Computed values

| Formula | Symmetry | Method | Remark | Formation energy from the elements [eV/atom] |
|---|---|---|---|---|
| Ge$_{12}$Pb$_3$Sn | #6 | DFT (PBEsol) | - | 0.13 |
| Bi$_2$S$_2$Se | #71 | DFT-LDA | - | -0.37 |
| Be$_3$SeTe$_2$ | #9 | r2SCAN meta-GGA | - | -0.60 |
| CrTi$_5$ | #65 | WC | doubtful: it includes the strain energy of another functional's geometry | 0.03 |